DFT results

NiLaGe (100) [P4/nmm, #129], 4.2 Å film
functional: BLYP
DOS within ~0.2 eV of E_F: 1.064 states/eV per atom

AgF (10-10) [P63/mmc, #194], 10.6 Å film
functional: DFT-LDA
E_vac − E_F: 5.8 eV

Mg2CdZn5O8 [Pm]
functional: SevenNet-l3i5 (machine-learned potential)
formation enthalpy: -1.7 eV/atom

full-Heusler Ru2TiSi (110), 10.5 Å film
functional: HSE06 hybrid DFT
remark: doubtful: it includes the strain energy of another functional's geometry
specific surface energy: 3.0 J m⁻²

hexagonal Tb2O3 (0001), 5.8 Å film
functional: rMS-RPBEl
magnetic moment per atom: 2.4 μB per atom

Co7Rh5 [P3m1, #156], Ir_Co (site 1 of 7), 14.3% Ir
functional: r2SCAN meta-GGA
DOS within ~0.4 eV of E_F: 0.988 states/eV per atom
electron spin polarization in an energy window around E_F: -25.13 %
net magnetic moment of the simulation cell (spin only): 14.21 Bohr magnetons
maximum local spin moment: 2.170 Bohr magnetons

antifluorite Mg2Ge [Fm-3m], V substituting for Mg, 1 in 32
functional: DFT-LDA
remark: doubtful: the moment doesn't fit the electron count, so bands are partly filled on this k-mesh
net magnetic moment of the simulation cell (spin only): 2.733 Bohr magnetons
maximum local spin moment: 2.015 Bohr magnetons

InSb4Te7 [P-3m1, #164], neutral V_Te (site 4 of 4), 36-atom cell
functional: r2SCAN+D3(BJ)
mean radial displacement of the defect's first coordination shell (positive outward): -0.178 Å
maximum host-atom displacement Δr_max: 0.348 Å